First-principles data

Calculations on the point defect Ta_Zr in monoclinic ZrO₂ (charge 0, spin 1/2, about C1 symmetry) with hybrid DFT (HSE06) yield a sum of O atomic spin populations of 0.24 electrons, a sum of Ta atomic spin populations of 0.66 electrons and a sum of Zr atomic spin populations of 0.10 electrons.